First-principles data

[r2SCAN meta-GGA] Li2LaIrH8 (P-3, No. 147): V/N = 9.4 Å^3/atom
[r2SCAN+rVV10] K2PdICl3 (Amm2, No. 38): Bader volume averaged over K sites = 20.9 Å^3, Bader volume averaged over Pd sites = 22.4 Å^3, Bader volume averaged over I sites = 47.1 Å^3, Bader volume averaged over Cl sites = 31.3 Å^3
[r2SCAN meta-GGA] BaPdCuSn2 (I-4m2): plasma energy = 4.66 eV, √⟨v_F²⟩ = 6.34 ×10⁵ m/s, resistivity–mean free path product (ρλ) = 15.6 ×10⁻¹⁶ Ω m², minimum unscreened plasma frequency = 4.57 eV, maximum plasma frequency = 4.83 eV, ρ0λ along the best axis = 15.1 ×10⁻¹⁶ Ω m²
[r2SCAN meta-GGA] SrAgAlSn2 (I-4m2): imaginary dielectric function ε2 (interband only) at 3 eV = 17, imaginary dielectric function ε2 (interband only) at 5 eV = 4.9